Cs2Pb2Br3I3 [Cmmm], +1.5% biaxial strain in the (010) plane | SevenNet-0 (machine-learned potential) | V/N: 49.2 Å³ per atom
zinc-blende SiGe [F-43m] | PBE | Voigt-Reuss-Hill Poisson ratio ν_VRH: 0.194 | calculated Vickers hardness (empirical relation): 8.609 GPa | isotropic aggregate V_P: 6.292 km/s | shear sound speed (polycrystalline): 3.878 km/s | Debye temperature from elastic constants: 454.2 K